First-principles data

## wurtzite GaN (P63mc), interstitial Ti, charge +2, spin 1, about C3v symmetry, nucleus: Ga with 4 N at 1.93 to 2.00 Å, 3.94 Å from the atom with the most spin, mean of 3 alike
PBEsol on HSE06 geometries results
⁶⁹Ga quadrupolar coupling constant C$_{Q}$: 15.1 MHz
net unpaired spin inside the atomic Voronoi polyhedron: 0.002 electrons